Relaxed structures from a DFT study of N on O's site next to Si on In's site in In2O3 (Ia-3)

They can include metastable forms, forms that only their symmetry keeps from distorting, and reference structures, such as a clean host or a free molecule. Many lattices were held, and may come from another functional. Learned potentials proposed many of the starting structures, and made any amorphous part.

A supercell with the defect (31 In, 1 N, 47 O and 1 Si atoms, charge +4), relaxed in r2SCAN:
80
Lattice="0 10.157 0 0 0 -10.157 -10.157 0 0" pbc="T T T"
In -2.589 2.166 -10.127
In -7.627 2.845 -10.136
In -10.077 5.094 -10.082
In -5.114 5.054 -10.099
In -5.1 10.125 -10.134
In -2.594 7.375 -10.007
O -6.508 1.328 -9.183
O -3.642 3.727 -9.151
O -8.697 6.434 -9.205
O -1.408 8.861 -9.185
O -0.979 1.455 -8.849
O -9.174 3.646 -8.822
O -1.323 6.07 -8.776
O -4.112 6.488 -8.81
O -6.047 8.717 -8.826
O -8.812 9.207 -8.752
O -3.751 0.945 -8.721
O -6.411 4.083 -8.712
In -5.08 2.522 -7.953
In -10.12 7.663 -7.967
In -7.273 0 -7.623
In -7.922 5.094 -7.647
In -2.845 5.086 -7.617
In -2.197 10.148 -7.625
In -10.103 2.484 -7.306
In -5.084 7.656 -7.281
O -8.806 0.952 -6.491
O -1.29 4.069 -6.546
O -6.428 6.097 -6.539
O -3.746 9.213 -6.5
O -6.031 1.452 -6.409
O -9.158 6.527 -6.449
O -0.988 8.68 -6.4
O -4.095 3.691 -6.348
O -1.401 1.275 -6.063
O -8.652 3.73 -6.066
O -3.649 6.423 -6.042
O -6.5 8.846 -6.047
In -2.526 2.799 -5.25
In -10.036 5.067 -5.213
In -5.147 5.131 -5.18
In -5.086 0.04 -5.101
In -7.599 2.19 -5.089
In -7.609 7.323 -5.097
In -2.596 7.98 -5.1
In -10.148 10.112 -5.092
O -6.326 3.73 -4.075
O -1.504 6.125 -4.138
O -8.747 8.818 -4.094
O -3.675 1.545 -4.03
O -9.277 1.502 -3.778
O -1.159 3.822 -3.803
O -6.022 6.496 -3.758
O -6.495 0.931 -3.673
O -8.828 6.033 -3.676
O -4.123 8.825 -3.743
N -2.117 4.943 -3.58
O -1.363 9.034 -3.641
In -10.118 7.582 -2.876
In -5.24 2.372 -2.766
In -2.861 0 -2.537
In -7.258 5.084 -2.535
In -8.023 10.147 -2.534
In 0 2.564 -2.202
In -5.136 7.684 -2.244
Si -2.175 5.219 -1.821
O -1.36 1.069 -1.449
O -8.891 4.135 -1.441
O -3.637 5.775 -1.448
O -1.114 6.415 -1.4
O -6.454 9.208 -1.435
O -4.124 1.353 -1.314
O -6.088 3.643 -1.321
O -9.244 8.686 -1.323
O -1.602 3.891 -1.059
O -8.75 1.351 -1
O -6.419 6.424 -0.991
O -3.675 8.72 -1.011
In -10.148 0.03 -0.002
In -7.6 7.973 -0.008

A supercell with the defect (31 In, 1 N, 47 O and 1 Si atoms, charge +4), relaxed in HSE06:
80
Lattice="0 10.157 0 0 0 -10.157 -10.157 0 0" pbc="T T T"
In -10.152 0.023 -10.156
In -2.592 2.159 -10.123
In -7.62 2.841 -10.139
In -5.104 5.048 -10.099
In -10.056 5.094 -10.077
In -5.105 10.126 -10.131
In -2.595 7.368 -10.01
O -6.51 1.327 -9.175
O -8.686 6.431 -9.196
O -1.415 8.856 -9.179
O -3.638 3.72 -9.142
O -0.986 1.449 -8.85
O -9.157 3.643 -8.823
O -1.316 6.071 -8.783
O -4.105 6.484 -8.805
O -6.056 8.719 -8.829
O -8.82 9.197 -8.752
O -3.755 0.948 -8.72
O -6.403 4.079 -8.714
In -10.125 7.658 -7.964
In -5.081 2.522 -7.949
In -7.285 0.002 -7.625
In -7.914 5.091 -7.646
In -2.84 5.087 -7.618
In -2.203 10.144 -7.625
In -10.107 2.488 -7.315
In -5.087 7.658 -7.287
O -1.287 4.062 -6.553
O -8.813 0.964 -6.493
O -6.428 6.104 -6.542
O -3.754 9.209 -6.5
O -6.041 1.456 -6.408
O -9.154 6.528 -6.45
O -0.996 8.68 -6.399
O -4.087 3.7 -6.341
O -1.404 1.274 -6.074
O -8.655 3.737 -6.068
O -6.508 8.848 -6.058
O -3.648 6.426 -6.044
In -2.528 2.79 -5.258
In -10.038 5.072 -5.216
In -5.153 5.141 -5.186
In -5.098 0.041 -5.107
In -7.606 2.197 -5.091
In -7.613 7.328 -5.099
In -2.603 7.984 -5.103
In -10.153 10.115 -5.096
O -6.319 3.74 -4.071
O -1.497 6.108 -4.13
O -8.753 8.827 -4.093
O -3.686 1.546 -4.036
O -9.287 1.507 -3.778
O -1.196 3.834 -3.81
O -6.027 6.505 -3.762
O -6.508 0.942 -3.676
O -8.824 6.044 -3.679
O -4.125 8.838 -3.745
N -2.096 4.948 -3.559
O -1.369 9.024 -3.643
In -10.115 7.587 -2.877
In -5.245 2.366 -2.77
In -7.252 5.088 -2.537
In -8.03 10.15 -2.533
In -2.865 10.154 -2.536
In -5.15 7.702 -2.25
In -10.155 2.558 -2.195
Si -2.144 5.215 -1.805
O -1.364 1.066 -1.449
O -8.883 4.126 -1.444
O -3.597 5.768 -1.404
O -1.083 6.41 -1.392
O -6.463 9.208 -1.433
O -4.124 1.346 -1.317
O -6.084 3.638 -1.323
O -9.24 8.688 -1.324
O -8.756 1.346 -0.999
O -1.573 3.883 -1.05
O -6.405 6.422 -0.999
O -3.686 8.71 -1.012
In -7.6 7.97 -0.008

A supercell with the defect (31 In, 1 N, 47 O and 1 Si atoms, charge +4), relaxed in PBEsol:
80
Lattice="0 10.157 0 0 0 -10.157 -10.157 0 0" pbc="T T T"
In -2.589 2.165 -10.126
In -7.625 2.848 -10.14
In -10.072 5.097 -10.08
In -5.115 5.054 -10.098
In -5.102 10.127 -10.135
In -2.597 7.375 -10.005
O -6.507 1.329 -9.182
O -8.695 6.437 -9.198
O -1.404 8.86 -9.182
O -3.644 3.726 -9.149
O -0.984 1.451 -8.848
O -9.166 3.648 -8.821
O -1.322 6.072 -8.777
O -4.112 6.483 -8.806
O -6.051 8.719 -8.825
O -8.813 9.207 -8.756
O -3.752 0.946 -8.724
O -6.411 4.079 -8.714
In -5.08 2.52 -7.954
In -10.119 7.662 -7.967
In -7.273 -0.001 -7.624
In -7.921 5.094 -7.646
In -2.843 5.084 -7.618
In -2.198 10.145 -7.627
In -10.101 2.482 -7.309
In -5.085 7.654 -7.281
O -8.805 0.951 -6.488
O -1.288 4.063 -6.548
O -6.425 6.095 -6.536
O -3.747 9.21 -6.499
O -6.035 1.449 -6.411
O -9.153 6.527 -6.449
O -0.991 8.679 -6.402
O -4.092 3.692 -6.35
O -1.394 1.272 -6.072
O -8.654 3.727 -6.071
O -6.499 8.842 -6.05
O -3.646 6.422 -6.045
In -2.528 2.788 -5.258
In -10.036 5.064 -5.216
In -5.141 5.131 -5.176
In -5.088 0.037 -5.102
In -7.601 2.189 -5.089
In -7.606 7.318 -5.094
In -2.596 7.982 -5.102
In -10.148 10.109 -5.093
O -6.328 3.729 -4.076
O -1.502 6.121 -4.134
O -8.748 8.816 -4.093
O -3.681 1.533 -4.038
O -9.28 1.501 -3.779
O -1.192 3.826 -3.808
O -6.021 6.491 -3.755
O -6.498 0.93 -3.676
O -8.826 6.032 -3.68
O -4.12 8.821 -3.741
N -2.114 4.955 -3.574
O -1.363 9.034 -3.645
In -10.117 7.582 -2.877
In -5.24 2.37 -2.774
In -7.255 5.083 -2.537
In -8.028 10.15 -2.533
In -2.862 10.156 -2.539
In -0.002 2.567 -2.202
In -5.137 7.683 -2.239
Si -2.173 5.225 -1.81
O -1.361 1.07 -1.449
O -8.888 4.135 -1.439
O -3.643 5.787 -1.435
O -1.105 6.431 -1.386
O -6.456 9.208 -1.435
O -4.121 1.354 -1.32
O -6.084 3.645 -1.324
O -9.243 8.693 -1.326
O -8.755 1.355 -1.002
O -1.592 3.888 -1.045
O -6.421 6.424 -0.992
O -3.679 8.724 -1.009
In -10.149 0.031 -0.003
In -7.602 7.976 -0.011

A supercell with the defect (31 In, 1 N, 47 O and 1 Si atoms, charge +4), relaxed in RPBE:
80
Lattice="0 10.157 0 0 0 -10.157 -10.157 0 0" pbc="T T T"
In -2.585 2.169 -10.126
In -7.628 2.85 -10.137
In -10.091 5.094 -10.091
In -5.121 5.057 -10.097
In -5.097 10.126 -10.136
In -2.587 7.38 -10.004
O -6.513 1.324 -9.187
O -3.634 3.736 -9.154
O -8.694 6.431 -9.211
O -1.405 8.872 -9.187
O -0.976 1.469 -8.852
O -9.178 3.642 -8.829
O -1.317 6.073 -8.768
O -4.114 6.493 -8.821
O -6.041 8.706 -8.829
O -3.752 0.942 -8.712
O -6.409 4.081 -8.701
O -8.811 9.217 -8.746
In -5.077 2.521 -7.955
In -10.112 7.665 -7.969
In -7.263 -0.001 -7.62
In -7.924 5.099 -7.647
In -2.841 5.084 -7.619
In -2.19 10.149 -7.622
In -10.093 2.481 -7.302
In -5.079 7.653 -7.276
O -1.28 4.067 -6.558
O -8.802 0.944 -6.492
O -6.412 6.085 -6.54
O -3.745 9.215 -6.504
O -6.023 1.46 -6.402
O -9.154 6.539 -6.44
O -0.982 8.664 -6.393
O -4.096 3.681 -6.346
O -1.397 1.265 -6.058
O -8.638 3.735 -6.063
O -3.63 6.416 -6.046
O -6.502 8.848 -6.039
In -2.525 2.791 -5.254
In -10.039 5.063 -5.211
In -5.121 5.128 -5.162
In -5.079 0.039 -5.094
In -7.593 2.191 -5.081
In -7.598 7.312 -5.091
In -2.588 7.979 -5.095
In -10.14 10.103 -5.088
O -6.327 3.735 -4.075
O -1.525 6.123 -4.142
O -8.732 8.814 -4.088
O -3.663 1.532 -4.03
O -9.283 1.518 -3.79
O -1.183 3.811 -3.803
O -6.015 6.497 -3.757
O -6.484 0.931 -3.661
O -8.838 6.021 -3.667
O -4.117 8.806 -3.742
N -2.155 4.938 -3.6
O -1.35 9.039 -3.63
In -10.118 7.574 -2.871
In -5.22 2.39 -2.773
In -2.855 0 -2.539
In -7.257 5.082 -2.535
In -8.022 10.149 -2.532
In -0.008 2.574 -2.21
In -5.122 7.667 -2.233
Si -2.212 5.222 -1.836
O -1.351 1.068 -1.458
O -8.903 4.146 -1.454
O -3.7 5.763 -1.513
O -1.152 6.433 -1.401
O -6.445 9.209 -1.445
O -4.117 1.368 -1.311
O -6.082 3.639 -1.316
O -9.253 8.677 -1.313
O -1.628 3.897 -1.058
O -8.743 1.355 -1.005
O -6.44 6.42 -0.986
O -3.662 8.729 -1.008
In -10.144 0.039 -0.004
In -7.601 7.978 -0.011
